{"compound": "Y6RhTe2", "space_group": "P31m", "system": "Cl-for-Te substitution, 1 in 6", "method": "r²SCAN", "substitution energy [eV]": 0.90}
{"compound": "SrPd4In6", "space_group": "I-42m", "system": "Ag-for-Pd substitution, 1 in 12", "method": "PBEsol", "substitution energy [eV]": 0.91}
{"compound": "GdNiSb", "space_group": "F-43m", "system": "Co-for-Ni substitution, 1 in 8", "method": "MACE-MPA-0 (machine-learned potential)", "substitution energy [eV]": 0.81}
{"compound": "TaMn2B4", "space_group": "Immm", "system": "Ga-for-B substitution (3-fold site), 1 in 20", "method": "PBEsol", "substitution energy [eV]": 4.23}